First-principles data

rev-vdW-DF2 run on (101) surface of α-cristobalite SiO2 with 4.9 Q³ silanols/nm², band of the Si-O stretch of OH bonded to Si (mixed with the bend of OH bonded to Si; motion of the slab's own bonds; the lower in wavenumber of 2 such; 2 modes per cell) at the reacting site before the step O-SiMe3* + SiH2(NEt2)2 → O-SiH2(NEt2)* + SiMe3(NEt2) (earlier: SiMe3(NMe2) binds at O-H and loses NMe2 as HNMe2), A_cell = 1.6 nm² (remark: not checked against measurements) finished: absolute IR intensity A per cell (E-field perpendicular to the surface) = 180 km/mol